{"formula": "BaTiO3", "sg": "Amm2", "case": "Mo substituting for Ti, 1 in 8", "xc": "r²SCAN", "cell parameter a [Å]": 4.005, "b lattice parameter [Å]": 5.686, "c [Å]": 5.699, "⟨d⟩ from the doped site to its 6 NNs [Å]": 2.030, "relative change in mean atomic volume [%]": -0.350}
{"formula": "HfZr2S4Se2", "sg": "P-3m1", "case": "neutral S-on-Se antisite, 36-atom cell, from the pure elements", "xc": "mBEEF", "remark": "doubtful: it includes the strain energy of another functional's geometry", "defect formation energy [eV]": -0.49}
{"formula": "Co5Si", "sg": "P4/mmm", "xc": "HISS", "remark": "doubtful: the cells may be in different spin or electronic states, so their differences needn't come from the stated change", "mean density of states in a window of roughly ±0.2 eV centred on EF [states/eV per atom]": 0.333, "DOS spin polarization near EF [%]": -38.26, "maximum spin magnetic moment on a single atom [Bohr magnetons]": 2.167}
{"formula": "Cl5Cs4Tl", "sg": "I4", "case": "neutral Tl_i defect, supercell size: 40 atoms", "xc": "WC", "total spin magnetic moment of the cell [Bohr magnetons]": 1, "maximum spin magnetic moment on a single atom [Bohr magnetons]": 0.083}
{"formula": "SiTe2", "sg": "P21/c", "case": "2D form, number of layers: 2", "xc": "HSE03", "EA [eV]": 3.71}
{"formula": "Y8BTe4Se3", "sg": "R-3m", "xc": "r²SCAN", "mean density of states in a window of roughly ±0.4 eV centred on EF [states/eV per atom]": 0.344}
{"formula": "NbS6Sn2", "case": "2D form", "xc": "optB88-vdW", "work function [eV]": 6.05}
{"formula": "Au2InSbSn2", "sg": "R3m", "case": "neutral Au_Sn defect (next to 4 Au, 3 Sb and 3 Sn), supercell size: 24 atoms", "xc": "r²SCAN", "mean density of states in a window of roughly ±0.4 eV centred on EF [states/eV per atom]": 0.358}
{"formula": "MoN4Nb2Zr (11-20)", "sg": "P3m1", "case": "slab thickness = 7.5 Å", "xc": "LDA", "mean density of states in a window of roughly ±0.2 eV centred on EF [states/eV per atom]": 0.526}
{"formula": "Fe3Ga3HfIr3Ti2", "sg": "Imm2", "xc": "LDA", "remark": "doubtful: it includes the strain energy of another functional's geometry", "ΔEf [eV per atom]": -0.69}
{"formula": "NaBeP", "sg": "P4/nmm", "xc": "vdW-DF3-opt1", "ΔEf [eV per atom]": -0.50}
{"formula": "AlAsGa2P2", "sg": "Pmm2", "case": "neutral V_Al defect (next to 2 As and 2 P), pure-element reservoirs, 24-atom supercell", "xc": "MACE-MPA-0 (machine-learned potential)", "defect formation energy [eV]": 3.39}
{"formula": "Be2HgS4Zn", "sg": "Cm", "xc": "HSE", "computed direct band gap [eV]": 2.819, "harmonic mean of the directional hole effective masses [m_e]": 0.559}
{"formula": "SSc2SeTe", "sg": "Cm", "xc": "r²SCAN+rVV10", "ΔEf [eV per atom]": -1.82}
{"formula": "AuCu2InSn4 (10-10)", "sg": "P-3m1", "case": "slab thickness = 11.3 Å", "xc": "HSE", "mean density of states in a window of roughly ±0.2 eV centred on EF [states/eV per atom]": 0.291}
{"formula": "In2GaBAs4", "sg": "Pmm2", "case": "N substituting for As (next to 2 B), 1 in 16", "xc": "MACE-MPA-0 (machine-learned potential)", "substitution energy [eV]": 0.19}